{"formula": "RhIr4", "sg": "#87", "xc": "PBEsol", "net magnetic moment [μB/atom]": 0.00}